{"formula": "yttrium ruthenium silicide YRu3Si2", "sg": "No. 191", "case": "-2% equibiaxial strain in (10-10)", "xc": "r²SCAN", "energy relative to the unstrained cell [meV/atom]": 13.88, "mean in-plane stress, positive in tension [GPa]": -7.062}
{"formula": "MnRu3", "sg": "Pmmn", "case": "+2.4% biaxial strain in the (001) plane, other dimensions held", "xc": "PET-OMat-S (machine-learned potential)", "energy relative to the unstrained cell [meV/atom]": 24.05, "mean in-plane stress, positive in tension [GPa]": 11.42}